Relaxed structures from a DFT study of C on P's site at the In core of the 90° Shockley partial in InP (F-43m)

They can include metastable forms and reference structures, such as a clean host or a free molecule. Learned potentials proposed many of the starting structures, and made any amorphous part.

The defect in the dipole's cell (CIn288P287, charge +1), relaxed in r2SCAN:
576
Lattice="20.4103 -20.5032 0.021 22.9027 20.5032 -0.0398 0 0 16.707" pbc="T T T"
P 11.419 -10.672 0.018
P 21.14 -7.266 0.005
P 28.304 -7.269 0.002
In 8.95 -6.375 0.005
In 23.55 -6.404 0.003
In 30.703 -6.433 0.024
P 30.783 -3.866 0.01
P 37.698 -3.927 -0.003
P 23.694 -3.842 0.001
In 18.932 -2.987 0
In 26.1 -2.962 -0.007
In 8.183 0.516 0.023
P 36.886 2.936 -0.012
P 22.061 2.987 -0.008
In 10.284 3.935 -0.011
In 17.365 3.906 0.002
In 24.481 3.863 -0.012
P 17.438 6.447 0.009
P 24.596 6.419 -0.006
P 31.884 6.358 0.036
In 34.309 7.246 -0.011
In 12.655 7.268 -0.009
In 19.832 7.284 -0.001
In 27.017 7.264 -0.002
P 12.651 9.805 -0.008
P 19.843 9.835 0.004
P 27.053 9.827 -0.009
In 15.046 10.634 0.037
In 22.239 10.696 -0.011
In 29.472 10.681 0.001
P 29.441 13.248 -0.022
P 22.191 13.255 -0.019
In 17.395 14.028 -0.004
In 24.596 14.109 -0.027
In 31.867 3.778 0.111
P 15.009 13.181 0.09
In 14.534 0.603 0.215
In 33.186 -3.088 0.288
P 33.934 -0.615 0.9
In 12.066 0.604 1.554
P 36.009 -0.627 1.737
In 12.677 -6.319 2.037
P 12.766 -3.738 1.952
P 30.046 -0.498 2.008
In 25.376 0.444 1.994
In 40.871 0.45 2.015
P 11.428 3.046 2.047
In 6.757 3.911 2.006
In 9.065 7.3 2.04
In 23.235 17.516 2.036
P 22.876 20.065 2.002
P 17.65 -17.505 2.074
In 20.067 -16.651 2.068
P 19.927 -14.098 2.081
P 27.088 -14.052 2.061
In 15.036 -13.269 2.093
In 22.335 -13.248 2.075
P 15.04 -10.688 2.091
P 22.294 -10.691 2.082
P 29.45 -10.666 2.082
In 31.86 -9.89 2.095
In 10.214 -9.768 2.11
In 17.469 -9.827 2.093
In 24.696 -9.838 2.078
P 31.847 -7.354 2.097
P 17.518 -7.258 2.1
P 24.725 -7.279 2.085
P 10.23 -7.178 2.093
In 19.947 -6.408 2.095
In 27.121 -6.425 2.086
P 27.226 -3.865 2.079
P 5.233 -3.814 2.094
P 20.096 -3.845 2.102
In 36.517 -3.14 2.1
In 22.524 -2.973 2.086
In 29.622 -3.041 2.095
In 7.653 -2.912 2.119
In 15.29 -2.931 2.066
P 15.896 -0.437 2.124
P 22.931 -0.429 2.061
In 4.791 0.442 2.106
In 18.274 0.43 2.112
P 4.402 2.981 2.053
P 18.497 2.986 2.088
P 25.701 2.991 2.065
In 35.551 3.719 2.076
In 28.158 3.822 2.073
In 20.893 3.855 2.086
In 13.79 3.957 2.064
P 35.512 6.316 2.065
P 21.003 6.412 2.088
P 28.24 6.39 2.08
P 13.843 6.486 2.092
In 30.675 7.236 2.128
In 16.25 7.271 2.1
In 23.404 7.28 2.085
P 16.249 9.815 2.12
P 23.437 9.84 2.081
P 30.705 9.819 2.09
In 18.64 10.666 2.095
In 25.848 10.697 2.079
P 18.591 13.219 2.093
P 25.816 13.261 2.066
In 20.977 14.09 2.072
In 28.23 14.126 2.071
P 20.848 16.647 2.05
In 34.228 -6.535 2.225
P 7.247 -0.368 2.202
P 33.037 2.883 2.249
P 34.169 -3.997 2.411
In 32.351 0.415 2.649
P 12.344 -0.439 3.897
P 39.579 -0.434 4.034
In 28.823 0.425 4.04
In 37.095 0.428 3.982
In 11.636 -2.901 4.099
P 3.539 -0.45 4.134
P 26.435 -0.441 4.134
In 1.136 0.437 4.127
P 14.922 2.977 4.133
P 36.866 2.972 4.142
P 7.867 3.118 4.135
In 39.311 3.839 4.12
In 10.253 3.959 4.135
P 10.257 6.495 4.127
P 24.441 16.648 4.131
In 19.644 17.528 4.126
P 21.24 -17.518 4.169
In 23.637 -16.656 4.17
P 16.287 -14.104 4.174
P 23.513 -14.106 4.171
In 18.71 -13.252 4.17
In 25.906 -13.251 4.171
P 11.421 -10.681 4.189
P 18.684 -10.69 4.174
P 25.858 -10.701 4.175
In 28.251 -9.865 4.175
In 13.837 -9.776 4.172
In 21.101 -9.838 4.174
P 21.143 -7.277 4.177
P 28.249 -7.325 4.179
P 13.864 -7.19 4.159
In 30.661 -6.59 4.191
In 16.314 -6.369 4.185
In 23.552 -6.417 4.175
In 9.028 -6.243 4.185
P 30.642 -4.067 4.168
P 23.686 -3.856 4.172
P 37.71 -3.901 4.201
P 16.431 -3.802 4.199
P 9.062 -3.632 4.183
In 3.94 -2.992 4.17
In 18.9 -2.967 4.186
In 26.09 -2.99 4.166
P 19.347 -0.433 4.244
In 14.733 0.408 4.217
In 21.781 0.436 4.183
P 29.353 2.945 4.184
P 22.075 2.987 4.172
In 17.312 3.837 4.172
In 24.496 3.855 4.158
P 31.879 6.349 4.24
P 17.408 6.393 4.187
P 24.612 6.418 4.166
In 34.311 7.233 4.159
In 12.655 7.298 4.179
In 19.804 7.251 4.177
In 27.032 7.277 4.165
P 12.644 9.835 4.179
P 19.829 9.807 4.179
P 27.079 9.847 4.162
In 15.053 10.62 4.215
In 22.224 10.677 4.17
In 29.501 10.727 4.17
P 22.177 13.235 4.16
P 29.509 13.31 4.151
In 17.398 14.046 4.187
In 24.577 14.092 4.151
In 8.364 0.605 4.338
In 31.85 3.769 4.331
P 15.03 13.158 4.266
In 32.927 -3.123 4.49
P 32.25 -0.634 5.129
In 10.834 0.597 5.645
P 30.171 -0.632 5.951
P 36.13 -0.5 6.129
In 40.818 0.434 6.132
P 5.203 -3.849 6.248
In 29.583 -3.127 6.242
In 7.609 -2.92 6.246
P 4.388 2.985 6.247
P 11.425 3.04 6.183
In 13.814 3.865 6.231
In 28.123 3.852 6.245
P 13.834 6.418 6.246
P 35.562 6.403 6.248
In 9.065 7.289 6.229
In 25.843 10.678 6.249
P 25.802 13.239 6.237
In 20.973 14.092 6.245
In 28.215 14.099 6.231
P 20.836 16.651 6.219
In 23.223 17.52 6.216
P 22.846 20.07 6.165
P 17.618 -17.516 6.256
In 20.041 -16.661 6.264
P 19.913 -14.105 6.265
P 27.088 -14.067 6.274
In 22.323 -13.255 6.267
In 15.079 -13.224 6.264
P 15.056 -10.655 6.258
P 22.284 -10.697 6.268
P 29.451 -10.672 6.265
In 31.854 -9.871 6.293
In 10.216 -9.772 6.275
In 17.485 -9.818 6.261
In 24.688 -9.847 6.271
P 17.53 -7.256 6.259
P 24.712 -7.29 6.27
P 31.847 -7.332 6.302
P 10.229 -7.182 6.27
In 27.11 -6.454 6.272
In 19.956 -6.408 6.264
In 12.669 -6.307 6.268
P 27.19 -3.899 6.266
P 20.102 -3.85 6.264
P 12.738 -3.721 6.28
In 22.528 -2.981 6.262
In 36.511 -3.048 6.273
In 15.243 -2.917 6.309
P 6.982 -0.432 6.25
P 22.933 -0.439 6.274
In 4.617 0.433 6.254
In 18.115 0.434 6.324
In 25.345 0.457 6.252
P 18.47 2.978 6.27
P 25.681 3.001 6.258
In 20.88 3.839 6.258
In 35.646 3.842 6.272
In 6.759 3.89 6.278
P 20.995 6.399 6.263
P 28.23 6.412 6.262
In 16.229 7.25 6.276
In 23.4 7.264 6.254
In 30.662 7.261 6.304
P 16.242 9.797 6.301
P 23.432 9.824 6.256
P 30.701 9.836 6.265
In 18.635 10.648 6.267
P 18.594 13.199 6.266
In 34.239 -6.527 6.37
P 15.651 -0.38 6.444
P 33.224 2.94 6.428
P 34.194 -3.983 6.485
In 33.848 0.463 6.818
P 10.54 -0.44 8.015
In 29.123 0.435 8.193
In 37.366 0.402 8.165
P 13.889 -7.221 8.338
In 3.959 -2.992 8.341
In 26.1 -2.962 8.347
In 11.265 -2.901 8.262
P 39.754 -0.454 8.271
P 26.634 -0.433 8.264
In 1.085 0.432 8.329
In 21.742 0.436 8.346
In 8.162 0.453 8.303
P 36.885 2.935 8.341
P 29.389 2.976 8.311
In 10.272 3.911 8.265
In 24.478 3.861 8.345
In 39.3 3.851 8.317
P 24.594 6.416 8.349
P 10.248 6.453 8.31
In 34.31 7.247 8.34
In 12.648 7.256 8.326
P 12.648 9.796 8.342
P 27.052 9.823 8.344
In 22.233 10.688 8.344
P 22.181 13.246 8.336
P 29.439 13.242 8.329
In 17.393 14.026 8.349
In 24.584 14.097 8.325
P 24.452 16.654 8.305
In 19.642 17.493 8.317
P 21.253 -17.515 8.355
In 23.662 -16.657 8.377
P 16.286 -14.093 8.356
P 23.522 -14.103 8.357
In 18.708 -13.241 8.355
In 25.918 -13.243 8.373
P 11.419 -10.671 8.368
P 18.679 -10.679 8.355
P 25.883 -10.685 8.361
In 13.843 -9.797 8.353
In 21.095 -9.828 8.355
In 28.278 -9.829 8.357
P 21.139 -7.267 8.357
P 28.305 -7.273 8.361
In 8.947 -6.371 8.358
In 16.335 -6.4 8.354
In 23.549 -6.404 8.355
In 30.703 -6.435 8.381
P 30.783 -3.867 8.365
P 37.696 -3.929 8.35
P 8.848 -3.81 8.351
P 16.478 -3.843 8.356
P 23.694 -3.842 8.353
In 18.926 -2.99 8.359
P 3.502 -0.457 8.356
P 19.327 -0.451 8.377
P 7.916 3.007 8.375
P 22.058 2.984 8.352
P 14.968 3.11 8.36
In 17.352 3.899 8.36
P 17.432 6.44 8.365
P 31.884 6.358 8.388
In 19.825 7.278 8.353
In 27.016 7.261 8.353
P 19.837 9.829 8.359
In 15.042 10.629 8.388
In 29.471 10.677 8.355
P 15.007 13.177 8.443
In 31.868 3.778 8.463
In 33.186 -3.089 8.642
In 14.535 0.597 8.57
P 33.936 -0.616 9.253
In 12.001 0.675 9.758
P 36.01 -0.63 10.092
P 12.733 -3.688 10.306
In 25.379 0.444 10.349
P 17.635 -17.509 10.435
In 20.047 -16.65 10.437
P 19.921 -14.097 10.44
P 27.104 -14.122 10.448
In 15.034 -13.269 10.446
In 22.329 -13.246 10.444
P 15.039 -10.688 10.443
P 22.29 -10.689 10.44
P 29.452 -10.691 10.44
In 31.858 -9.902 10.447
In 17.468 -9.829 10.446
In 24.69 -9.827 10.439
P 24.723 -7.271 10.44
P 10.234 -7.183 10.44
In 19.947 -6.41 10.448
In 27.121 -6.424 10.441
In 12.668 -6.283 10.393
P 27.227 -3.865 10.432
P 5.22 -3.822 10.444
In 22.524 -2.974 10.438
In 29.623 -3.041 10.449
In 15.27 -2.945 10.423
P 30.049 -0.499 10.36
P 22.935 -0.431 10.42
In 4.695 0.445 10.409
In 40.855 0.446 10.386
P 4.474 2.996 10.436
P 18.481 2.979 10.448
P 25.702 2.991 10.42
P 11.376 3.074 10.381
In 35.549 3.718 10.429
In 20.882 3.848 10.444
In 28.159 3.822 10.427
In 13.745 3.965 10.42
P 35.511 6.316 10.417
P 20.996 6.405 10.443
P 28.241 6.39 10.434
P 13.83 6.488 10.438
In 9.063 7.27 10.41
In 23.398 7.275 10.439
P 23.433 9.835 10.435
P 30.706 9.818 10.444
In 18.634 10.661 10.45
In 25.844 10.692 10.431
P 18.586 13.213 10.448
P 25.81 13.255 10.418
In 20.972 14.084 10.427
In 28.225 14.117 10.418
P 20.841 16.641 10.406
In 23.228 17.51 10.393
P 22.854 20.057 10.39
In 10.217 -9.772 10.46
P 31.846 -7.364 10.45
P 17.519 -7.261 10.454
P 20.098 -3.849 10.456
In 36.516 -3.144 10.454
In 7.643 -2.942 10.481
P 7.166 -0.392 10.483
P 15.829 -0.445 10.519
In 18.225 0.427 10.492
In 30.676 7.235 10.482
In 16.239 7.267 10.452
P 16.242 9.809 10.473
In 34.225 -6.541 10.579
P 33.036 2.883 10.602
In 6.907 3.823 10.616
P 34.168 -4.002 10.764
In 32.353 0.414 11.002
P 12.054 -0.34 12.274
In 37.089 0.426 12.341
P 39.57 -0.44 12.402
In 28.827 0.426 12.392
In 10.018 3.814 12.434
P 21.244 -17.521 12.523
In 23.645 -16.672 12.521
P 16.281 -14.106 12.527
P 23.523 -14.114 12.525
In 18.703 -13.251 12.526
In 25.917 -13.245 12.519
P 11.422 -10.683 12.542
P 18.681 -10.69 12.528
P 25.857 -10.698 12.527
In 28.253 -9.871 12.526
In 13.835 -9.773 12.521
In 21.096 -9.836 12.528
P 21.142 -7.277 12.53
P 28.25 -7.33 12.531
P 13.863 -7.184 12.502
In 30.662 -6.593 12.543
In 16.316 -6.373 12.539
In 23.548 -6.41 12.527
In 9.027 -6.278 12.533
P 30.642 -4.07 12.521
P 23.687 -3.853 12.524
P 9.063 -3.669 12.521
In 3.943 -2.991 12.523
In 18.9 -2.973 12.538
In 26.092 -2.988 12.518
In 11.602 -2.875 12.464
P 3.564 -0.448 12.51
P 26.441 -0.441 12.486
In 1.149 0.434 12.497
In 21.774 0.433 12.536
In 7.816 0.997 12.487
P 29.355 2.946 12.537
P 14.881 2.983 12.486
P 22.074 2.984 12.524
P 36.857 2.97 12.498
C 7.915 3.143 12.484
In 17.29 3.83 12.526
In 39.299 3.838 12.476
In 24.495 3.854 12.511
P 10.23 6.383 12.486
P 17.397 6.387 12.539
P 24.61 6.416 12.52
In 19.796 7.246 12.53
In 34.311 7.231 12.512
In 12.611 7.253 12.523
In 27.03 7.276 12.519
P 12.625 9.799 12.532
P 19.826 9.803 12.532
P 27.076 9.846 12.515
In 22.222 10.675 12.524
In 29.498 10.722 12.523
P 22.178 13.233 12.514
P 29.503 13.306 12.502
In 17.389 14.037 12.542
In 24.579 14.091 12.505
P 24.445 16.647 12.486
In 19.64 17.522 12.482
P 37.705 -3.909 12.556
P 16.43 -3.808 12.551
P 19.336 -0.438 12.599
In 14.584 0.425 12.552
P 31.88 6.349 12.593
In 15.034 10.599 12.567
P 15.022 13.142 12.62
In 31.85 3.769 12.684
In 32.927 -3.125 12.844
P 32.251 -0.635 13.481
P 30.172 -0.632 14.304
In 6.917 3.837 14.345
P 36.124 -0.502 14.485
P 7.192 -0.366 14.546
In 40.827 0.434 14.49
In 11.376 0.653 14.473
P 11.38 3.143 14.537
P 22.861 20.07 14.532
P 17.615 -17.517 14.607
In 20.036 -16.662 14.61
P 19.911 -14.105 14.616
P 27.108 -14.113 14.59
In 22.322 -13.255 14.608
In 15.076 -13.225 14.616
P 15.055 -10.657 14.606
P 22.282 -10.696 14.618
P 29.455 -10.682 14.614
In 31.855 -9.876 14.643
In 10.219 -9.779 14.63
In 17.484 -9.819 14.615
In 24.681 -9.835 14.614
P 17.533 -7.259 14.612
P 24.709 -7.281 14.62
P 10.232 -7.188 14.625
In 27.11 -6.451 14.621
In 19.958 -6.41 14.618
In 12.672 -6.314 14.613
P 20.106 -3.853 14.614
P 27.19 -3.897 14.619
P 5.234 -3.816 14.6
P 12.74 -3.72 14.617
In 29.584 -3.127 14.594
In 36.509 -3.05 14.627
In 22.53 -2.982 14.615
In 7.656 -2.924 14.564
P 22.942 -0.441 14.619
In 4.717 0.453 14.592
In 25.351 0.458 14.602
P 4.489 3.002 14.558
P 18.465 2.976 14.615
P 25.683 3.002 14.609
In 20.878 3.839 14.607
In 35.643 3.842 14.628
In 13.819 3.91 14.587
In 28.125 3.852 14.598
P 13.828 6.446 14.603
P 20.995 6.4 14.615
P 28.23 6.413 14.615
P 35.56 6.403 14.603
In 9.066 7.278 14.562
In 16.232 7.257 14.629
In 23.401 7.269 14.606
P 23.437 9.831 14.608
P 30.701 9.836 14.619
In 18.635 10.65 14.62
In 25.849 10.689 14.603
P 18.596 13.201 14.619
P 25.817 13.255 14.59
In 20.975 14.094 14.599
In 28.232 14.12 14.586
P 20.841 16.653 14.573
In 23.229 17.521 14.571
P 31.846 -7.337 14.655
In 34.238 -6.53 14.722
In 15.249 -2.916 14.658
In 18.08 0.434 14.66
In 30.663 7.261 14.658
P 16.24 9.801 14.654
P 34.192 -3.986 14.839
P 15.594 -0.367 14.757
P 33.222 2.94 14.783
In 33.845 0.463 15.173
P 10.542 -0.498 16.537
In 29.123 0.434 16.547
In 37.364 0.404 16.516
In 11.297 -2.984 16.637
P 39.752 -0.454 16.621
P 26.634 -0.433 16.617
P 7.922 3.048 16.603
P 21.271 -17.516 16.682
In 23.679 -16.661 16.663
P 16.287 -14.092 16.709
P 23.528 -14.106 16.692
In 18.709 -13.24 16.707
In 25.919 -13.237 16.666
P 18.679 -10.679 16.709
P 25.884 -10.68 16.692
In 13.846 -9.806 16.702
In 21.095 -9.828 16.707
In 28.278 -9.824 16.698
P 13.895 -7.233 16.68
In 16.337 -6.399 16.704
P 8.855 -3.81 16.697
P 16.483 -3.842 16.701
In 3.982 -2.976 16.699
P 3.611 -0.428 16.703
P 19.337 -0.45 16.694
In 1.159 0.435 16.665
In 21.75 0.438 16.683
P 29.389 2.976 16.665
P 14.981 3.114 16.694
In 39.303 3.852 16.67
P 10.254 6.471 16.664
P 24.473 16.668 16.657
In 19.644 17.494 16.669
